amorphous InGaZnO4 of low density (5.53 g/cm³), O atom (bonded to 1 Ga and 2 Zn; 3.39 Å from the defect) at interstitial H (charge -1; as H on metal; nearest metals Ga at 1.5 Å, Ga at 2.5 Å, Zn at 2.8 Å, Ga at 3.3 Å and Ga at 3.4 Å) by r2SCAN (remark: not checked against measurements; a learned potential made the glass; usually not the lowest form at this charge; includes a lasting rearrangement of the glass; without the cell's charged background, about 0.2 eV higher per unit of positive charge; with the core hole its sign may differ) → initial-state chemical shift of the O 1s binding energy from its mean in the defect-free film -0.25 eV, O 1s binding energy shift in the initial-state approximation, relative to the same atom without the defect -0.06 eV